Simulation summary

We ran PBEsol on HSE06 geometries on the H_i–V_O center in theta-aluminum oxide in C2/m, No. 12 (charge 0, spin 1/2, on the O site with 3 Al at a mean 1.79 Å, about Cs symmetry, nucleus: Al with 3 O at 1.76 to 1.80 Å and 1 H at 1.93 Å, with the most spin, mean of 2 alike) (remark: this charge is never the stable one) and found that its quadrupole coupling eQVzz/h of ²⁷Al is 13.6 MHz and its net spin on the atom (in its Voronoi cell) is 0.227 electrons.